{"formula": "PbSnO3–SrHf0.25Ti0.75O3 heterointerface (substrate: SrHf0.25Ti0.75O3(001))", "xc": "a dielectric-dependent hybrid + SOC", "remark": "this method failed a lab check: barrier for electrons", "electron barrier from PbSnO3 into SrHf0.25Ti0.75O3 [eV]": -0.093}
{"formula": "InAs–In0.5Al0.1875Ga0.3125As0.25P0.1875Sb0.5625 heterointerface (substrate: Al0.25Ga0.75Sb(110))", "xc": "HSE06 + SOC", "electron barrier from InAs into In0.5Al0.1875Ga0.3125As0.25P0.1875Sb0.5625 [eV]": 0.606, "hole barrier from InAs into In0.5Al0.1875Ga0.3125As0.25P0.1875Sb0.5625 [eV]": -0.293, "computed energy gap of InAs [eV]": 0.224, "computed energy gap of In0.5Al0.1875Ga0.3125As0.25P0.1875Sb0.5625 [eV]": 0.538}
{"formula": "GaSb–In0.5Al0.5As0.5625Sb0.4375 heterointerface (substrate: GaSb(001))", "xc": "HSE06 + SOC", "electron barrier from GaSb into In0.5Al0.5As0.5625Sb0.4375 [eV]": -0.091, "hole barrier from GaSb into In0.5Al0.5As0.5625Sb0.4375 [eV]": 0.492, "computed energy gap of GaSb [eV]": 0.589, "computed energy gap of In0.5Al0.5As0.5625Sb0.4375 [eV]": 0.990}
{"formula": "KNbO3–Ca0.5Pb0.5Zr0.5Ti0.5O3 heterointerface (substrate: Ba0.5Pb0.5Hf0.5Ti0.5O3(001))", "xc": "a dielectric-dependent hybrid + SOC", "remark": "this method failed a lab check: barrier for electrons", "electron barrier from KNbO3 into Ca0.5Pb0.5Zr0.5Ti0.5O3 [eV]": 1.223}
{"formula": "Sr0.5Pb0.5SnO3/KNbO3 on Sr0.5Pb0.5SnO3(001)", "xc": "a dielectric-dependent hybrid + SOC", "remark": "this method failed a lab check: barrier for electrons", "electron barrier from Sr0.5Pb0.5SnO3 into KNbO3 [eV]": -0.750}
{"formula": "InP–InAlP (In fraction 0.875) heterointerface (substrate: InP(001))", "xc": "HSE06 + SOC", "electron barrier from InP into In0.875Al0.125P [eV]": 0.167, "hole barrier from InP into In0.875Al0.125P [eV]": 0.021, "computed energy gap of InP [eV]": 1.384, "computed energy gap of In0.875Al0.125P [eV]": 1.573}
{"formula": "SrHfO3/Sr0.5Ca0.5HfO3 on Sr0.5Ca0.5HfO3(001)", "xc": "a dielectric-dependent hybrid + SOC", "remark": "this method failed a lab check: barrier for electrons", "electron barrier from SrHfO3 into Sr0.5Ca0.5HfO3 [eV]": 0.133}
{"formula": "In0.25Ga0.75As0.4375P0.5625–AlGaAs (Al fraction 0.25) heterointerface (substrate: GaAs(110))", "xc": "HSE06 + SOC", "electron barrier from In0.25Ga0.75As0.4375P0.5625 into Al0.25Ga0.75As [eV]": 0.114, "hole barrier from In0.25Ga0.75As0.4375P0.5625 into Al0.25Ga0.75As [eV]": -0.082, "computed energy gap of In0.25Ga0.75As0.4375P0.5625 [eV]": 1.592, "computed energy gap of Al0.25Ga0.75As [eV]": 1.624}
{"formula": "InAlAs (In fraction 0.9375)–AlAsSb (Sb fraction 0.75) heterointerface (substrate: InAs(001))", "xc": "HSE06 + SOC", "electron barrier from In0.9375Al0.0625As into AlAs0.25Sb0.75 [eV]": 1.144, "hole barrier from In0.9375Al0.0625As into AlAs0.25Sb0.75 [eV]": -0.126, "computed energy gap of In0.9375Al0.0625As [eV]": 0.394, "computed energy gap of AlAs0.25Sb0.75 [eV]": 1.412}
{"formula": "CdSe–Cd0.5625Mg0.4375S0.25Se0.75 heterointerface (substrate: ZnTe(001))", "xc": "HSE06 + SOC", "electron barrier from CdSe into Cd0.5625Mg0.4375S0.25Se0.75 [eV]": 0.519, "hole barrier from CdSe into Cd0.5625Mg0.4375S0.25Se0.75 [eV]": 0.358, "computed energy gap of CdSe [eV]": 1.381, "computed energy gap of Cd0.5625Mg0.4375S0.25Se0.75 [eV]": 2.258}
{"formula": "ZnTe–HgZnTe (Hg fraction 0.1875) heterointerface (substrate: ZnTe(001))", "xc": "HSE06 + SOC", "electron barrier from ZnTe into Hg0.1875Zn0.8125Te [eV]": -0.393, "hole barrier from ZnTe into Hg0.1875Zn0.8125Te [eV]": -0.149, "computed energy gap of ZnTe [eV]": 1.989, "computed energy gap of Hg0.1875Zn0.8125Te [eV]": 1.446}
{"formula": "InAlAs (In fraction 0.1875)–In0.75Ga0.25As0.9375P0.0625 heterointerface (substrate: InP(001))", "xc": "HSE06 + SOC", "electron barrier from In0.1875Al0.8125As into In0.75Ga0.25As0.9375P0.0625 [eV]": -0.855, "hole barrier from In0.1875Al0.8125As into In0.75Ga0.25As0.9375P0.0625 [eV]": -0.390, "computed energy gap of In0.1875Al0.8125As [eV]": 1.753, "computed energy gap of In0.75Ga0.25As0.9375P0.0625 [eV]": 0.508}